WC run on K₂S (potassium sulfide) [Fm3̄m, no. 225], neutral K monovacancy (VK), 24-atom host supercell finished: calculated widest gap near the Fermi level = 2.612 eV, calculated gap between filled and empty levels = 0.000 eV
PBE run on C1 Li1 [Immm, no. 71], neutral Li monovacancy (VLi), 32-atom supercell, Li-rich conditions finished: formation energy = 4.18 eV
PBE+D3(BJ) run on MgSnO2 [P21/m], neutral Mg vacancy (4-fold site), 32-atom cell finished: calculated widest gap near the Fermi level = 2.249 eV, calculated gap between filled and empty levels = 0.028 eV
rev-vdW-DF2 run on Nb2CS2 [R-3m], sheet, 3 layers finished: density of states within about 0.2 eV of the Fermi level = 0.316 states/eV per atom